- thermal ALD of NiSi on Ni/Si-terminated NiSi(010) (axes b < a < c) from Ni(iPr-amd)2, then SiHCl3, then H2, doses: 10 Pa for 2 s then 100 Pa for 10 s then 100 Pa for 10 s, with 5 s purges, iPr-amd: N,N'-diisopropylacetamidinate: a mean-field microkinetic model on rev-vdW-DF2 (worse than guessing on published processes) (remark: this model missed its lab check; growth from the precursor alone may be false; the precursor already loosens a ligand as it lands; the model has no sink for the precursor's carbon, so any that stays limits growth; some by-products' volatility is assumed; saturation is unsure, as dense layers rebuild the surface; self-limited growth, off the film's composition, with solid Si3N4 favoured) net Ni loading per cycle at T = 300 °C 0.85 atoms/nm², net Si loading per cycle at T = 300 °C 0.41 atoms/nm²